- (110)-oriented NbFeSb half-Heusler surface, film 12.6 angstroms in thickness: r2SCAN+rVV10 (remark: doubtful) workfunction 4.19 eV
- (010)-oriented PdSeS surface in P2_1/c, film 11.5 angstroms in thickness: LDA workfunction 4.99 eV
- ZrPtSi in Pnma, (001) surface, 7.5 Å film: PBEsol workfunction 3.96 eV
- 1T-TiSe2 in P-3m1, sheet, 1 layer: r2SCAN+rVV10 workfunction 5.44 eV
- (100)-oriented Si3CGe2 surface in I-4m2, film 9.1 angstroms in thickness: LDA workfunction 4.75 eV
- (010)-oriented HfWO4 surface in Cmmm, film 10.4 angstroms in thickness: WC workfunction 3.21 eV
- (010)-oriented VPtNi surface in Imm2, film 9.1 angstroms in thickness: PBE workfunction 4.55 eV
- (001)-oriented FeGa3 surface in P4_2/mnm, film 16.2 angstroms in thickness: PBEsol workfunction 4.55 eV
- RuIrO4 in Cmmm, (010) surface, 6.3 Å film: r2SCAN workfunction 6.10 eV
- (110)-oriented Fe3Sn surface in Fm-3m, film 8.4 angstroms in thickness: r2SCAN workfunction 4.59 eV
- CrB in Cmcm, (001) surface, 4.3 Å film: PBEsol workfunction 4.75 eV; vs experimental value: CrB (Cmcm): work function 3.02 eV (extrapolated to 0 K from linear high-temperature dependence)
- (101)-oriented L10 TiAl surface, film 13.9 angstroms in thickness: PBE workfunction 4.27 eV
- (010)-oriented CoPtGeSi surface in Pmc2_1, film 12.1 angstroms in thickness: r2SCAN+rVV10 workfunction 4.71 eV
- In, (0001)-oriented film, approx. thickness 14 Å, Al instead of the outermost In: PBE workfunction 4.15 eV
- (001)-oriented rock-salt ScSe surface in Fm-3m, film 10.8 angstroms in thickness: r2SCAN workfunction 3.16 eV
- (010)-oriented Ti2GaSi surface in Pmc2_1, film 5.1 angstroms in thickness: PBE workfunction 4.39 eV